Calculated properties

| compound | space group | system | functional | workfunction [eV] |
|---|---|---|---|---|
| Ca8Sb5Te(110) | #82 | terminated by a half layer of Te over Ca | r²SCAN+rVV10 | 4.18 |
| Ba3Sc2HfO9 | P-3m1 | (0001) surface, ending in BaO3 over Sc | r2SCAN meta-GGA | 6.14 |
| MnNb3S6(0001) | #182 | terminated by Mn over 3 S | r2SCAN meta-GGA | 3.14 |
| Ti3Ni4(11-20) | #148 | terminated by a half layer of Ni over Ti | r2SCAN meta-GGA | 4.15 |
| CuSn2Sb3(010) | #9 | terminated by Sn over Sb | r²SCAN+rVV10 | 4.71 |
| Y2Pd5Si2(001) | #123 | terminated by YPd over 2 Pd | r2SCAN meta-GGA | 3.63 |
| GdPt4In | F-43m | (111) surface, ending in In over Pt | r2SCAN meta-GGA | 4.46 |
| Ca5Ni15B4 | P63/mmc | (10-11) surface, ending in Ca over CaNi and B | r2SCAN meta-GGA | 3.32 |
| Fe7Si(110) | #139 | terminated by Fe3Si over 4 Fe | r2SCAN meta-GGA | 3.77 |
| Pd5SbAs(100) | #123 | terminated by Pd3As over Pd2Sb | r2SCAN meta-GGA | 4.79 |
| HfRhGa(10-10) | #189 | terminated by a half layer of HfRhGa over Ga | r2SCAN meta-GGA | 4.21 |
| Mg4(CN2)N2(102) | #62 | terminated by N (out of MgCN5) over C (out of MgC), Mg (out of MgC), Mg, MgN, MgCN4 (out of MgCN5) and 2 N | r2SCAN meta-GGA | 3.83 |
| LaPd2O4(001) | #88 | terminated by 2 O over 2 Pd | r2SCAN meta-GGA | 6.57 |
| Mg2B(01-12) | #160 | terminated by 2 Mg over Mg | r2SCAN meta-GGA | 3.49 |
| colusite Cu13Ge3MoS16(100) | - | terminated by Cu4Ge (out of Cu7Ge) over 8 S, Cu6Ge2Mo, 8 S, Cu7Ge and 8 S | r2SCAN meta-GGA | 4.67 |
| Nb9WO25(10-1) | #5 | terminated by a half layer of O over NbO | r²SCAN+U | 4.53 |